{"compound": "C2 Ta1 Y1 (11-20)", "space_group": "R-3m, no. 166", "system": "4.9 Å film", "method": "r²SCAN", "E_surf [J m⁻²]": 2.87}
{"compound": "ordered Hg0.4Zn0.6S0.8Se0.2", "space_group": "Imm2, no. 44", "method": "Stillinger-Weber (force field)", "Hill shear modulus [GPa]": 22.84, "Young's modulus (Voigt–Reuss–Hill average) [GPa]": 62.19, "ν (Hill average)": 0.361, "longitudinal sound velocity vl (polycrystalline) [km/s]": 4.201, "aggregate shear-wave velocity VS [km/s]": 1.956, "ΘD (elastic) [K]": 232.7}
{"compound": "Cr1 Si1 Te3", "space_group": "R-3, no. 148", "system": "sheet, 1 layer", "method": "r²SCAN+rVV10", "electron effective mass m* [m_0]": 0.36}
{"compound": "Ge2Sb2S5", "space_group": "P-3m1", "system": "sheet, 2 layers", "method": "GGA-PBE", "IP [eV]": 5.37}
{"compound": "Ge1 Ni2 Zn1", "space_group": "Fm-3m, no. 225", "system": "neutral nickel-on-zinc antisite defect (Ni_Zn), 32-atom cell", "method": "r²SCAN", "near-Fermi-level density of states (DOS, window half-width ≈ 0.4 eV) [states/eV per atom]": 0.494}
{"compound": "Cd2TiSnO6", "space_group": "R3", "method": "BLYP", "electron effective mass m* [m_0]": 0.31}
{"compound": "C1 Ge1 Si6", "space_group": "Cm, no. 8", "method": "r²SCAN", "cell length a [Å]": 12.21, "b [Å]": 3.659, "unit-cell edge length c [Å]": 6.417, "volumetric mass density [g/cm3]": 2.977, "⟨dNN⟩ [Å]": 2.149, "cell angle beta (conventional cell) [°]": 100.1}
{"compound": "Zr2CSn MAX phase (11-20)", "system": "6.7 Å film", "method": "r²SCAN", "near-Fermi-level density of states (DOS, window half-width ≈ 0.2 eV) [states/eV per atom]": 0.600}
{"compound": "ordered In0.5Al0.5P0.5As0.5 (11-20)", "space_group": "R3m, no. 160", "system": "6.2 Å film", "method": "HSE", "calculated bandgap [eV]": 1.11}
{"compound": "ordered Zr0.5Ti0.5Si (010)", "space_group": "P21/m, no. 11", "system": "7.3 Å film", "method": "revPBE", "vacuum work function [eV]": 3.58}
{"compound": "Pt1 Se1 Te1", "space_group": "P3m1, no. 156", "system": "sheet, 3 layers", "method": "PBE+D3(BJ)", "⟨dNN⟩ [Å]": 2.604, "thickness between the outermost atoms [Å]": 12.64, "average interlayer spacing [Å]": 4.974}
{"compound": "fcc Au (311)", "system": "13.8 Å film", "method": "PET-OMAD-S (machine-learned potential)", "E_surf [J m⁻²]": 1.18, "observed": "Au (Fm-3m): mean surface energy = 1.4 J/m² (solid-vapor)"}
{"compound": "ordered SnS1.25Se0.75", "space_group": "P1, no. 1", "system": "antimony replacing sulfur (Sb_S) (site 5 of 5), 1 in 10", "method": "r²SCAN+D3(BJ)", "remark": "doubtful: it includes the strain energy of another functional's geometry", "substitutional energy [eV]": 2.20}
{"compound": "chalcopyrite MgSiAs2 (110)", "system": "12.6 Å film", "method": "GGA-PBEsol", "IP [eV]": 5.27}
{"compound": "Ge2 Pd1 Pt1", "space_group": "Pmc21, no. 26", "method": "PET-OMat-S (machine-learned potential)", "volume [A^3/atom]": 16.7}
{"compound": "tetradymite (Bi2Te2S)", "space_group": "R-3m, no. 166", "system": "sheet, 1 layer", "method": "r²SCAN+rVV10", "IP [eV]": 5.67}
{"compound": "O2 Sn1", "space_group": "P3121, no. 152", "system": "gallium replacing tin (Ga_Sn), 11.1% Ga", "method": "GGA-PBEsol", "net magnetic moment of the simulation cell (spin only) [Bohr magnetons]": 1, "maximum site-projected spin moment [Bohr magnetons]": 0.192}
{"compound": "rhombohedral Al4C3", "system": "neutral carbon vacancy (V_C) (6-fold site), 49-atom cell", "method": "GGA-PBE", "average outward displacement of the defect's nearest neighbors [Å]": 0.040, "largest displacement of a host atom [Å]": 0.084}
{"compound": "La1 Y1 (11-20)", "space_group": "P3m1, no. 156", "system": "7.4 Å film", "method": "vdW-DF2", "remark": "doubtful: it includes the strain energy of another functional's geometry", "E_surf [J m⁻²]": 0.94}
{"compound": "tetragonal ZrO2 (100)", "system": "7.2 Å film", "method": "MACE-MPA-0 (machine-learned potential)", "E_surf [J m⁻²]": 0.81, "observed": "ZrO2 (tetragonal, P42/nmc): mean surface energy = 0.9 J/m² (nanostructure, surface enthalpy, nanocrystalline samples, area from XRD crystallite size, oxide melt solution calorimetry)"}
{"compound": "GeSc2SeTe3", "space_group": "Imm2", "system": "(100) surface, 8.6 Å film", "method": "GGA-PBE", "remark": "doubtful: it includes the strain energy of another functional's geometry", "E_surf [J m⁻²]": 0.19}
{"compound": "Cd1 Hf1 (110)", "space_group": "P4/nmm, no. 129", "system": "6.4 Å film", "method": "GGA-PBE", "remark": "doubtful", "near-Fermi-level density of states (DOS, window half-width ≈ 0.2 eV) [states/eV per atom]": 1.152}
{"compound": "Ag1 Al1 Li5 Sn1", "space_group": "R3m, no. 160", "system": "magnesium replacing silver (Mg_Ag), 1 in 4", "method": "PET-OMAD-S (machine-learned potential)", "substitutional energy [eV]": 0.22}
{"compound": "La2 Na2 O10 Si3", "space_group": "I4/mmm, no. 139", "system": "fluorine replacing oxygen (F_O) (site 2 of 4), 5% F", "method": "r²SCAN", "calculated HOMO-LUMO gap [eV]": 0.000}
{"compound": "ordered Ge0.5SiSn0.5C", "space_group": "Cm, no. 8", "system": "boron replacing silicon (B_Si), 1 in 10", "method": "MACE-MPA-0 (machine-learned potential)", "substitutional energy [eV]": 0.66}
{"compound": "Fe2 O6 Te1", "space_group": "P42/mnm, no. 136", "system": "niobium replacing tellurium (Nb_Te), 1 in 4", "method": "HSE", "remark": "not the ground state", "net magnetic moment of the simulation cell (spin only) [Bohr magnetons]": 27, "maximum site-projected spin moment [Bohr magnetons]": 4.043}
{"compound": "F1 Rb1", "system": "(001) film, about 11 Å thick, with Ag for the outermost Rb", "method": "LDA", "⟨dNN⟩ [Å]": 2.400, "thickness between the outermost atoms [Å]": 7.765, "distance from a substituent to the closest unsubstituted atom of the slab [Å]": 2.275}
{"compound": "3R-MoTe2", "system": "sheet, 3 layers", "method": "PBE0@PBE", "calculated bandgap [eV]": 1.90, "observed": "MoTe2 (phase not stated): optical gap = 1.1 eV (monolayer, approximate optical transition energy)"}
{"compound": "Ge1 S1 Se1", "space_group": "P3m1, no. 156", "method": "PET-OMat-S+D3(BJ) (machine-learned potential)", "remark": "without LO-TO splitting", "highest optical phonon frequency at Γ [cm-1]": 348}
{"compound": "SnGe4Te5", "space_group": "Cm", "system": "neutral Sn-on-Ge antisite (site 2 of 4), 30-atom cell, from the pure elements", "method": "GGA-PBE", "remark": "doubtful: it includes the strain energy of another functional's geometry", "E_form [eV]": -0.11}
{"compound": "ordered ZnS0.6Se0.2Te0.2", "space_group": "Cm, no. 8", "system": "neutral tellurium-on-sulfur antisite defect (Te_S) (site 2 of 3), 30-atom cell, from the pure elements", "method": "GGA-PBE", "E_form [eV]": 0.84}
{"compound": "TiO2(B)", "space_group": "C2/m", "system": "(001) surface, 19.0 Å film", "method": "MACE-MPA-0 (machine-learned potential)", "E_surf [J m⁻²]": 0.35, "observed": "TiO2 (rutile, P42/mnm): mean surface energy = 2.2 J/m² (surface enthalpy)"}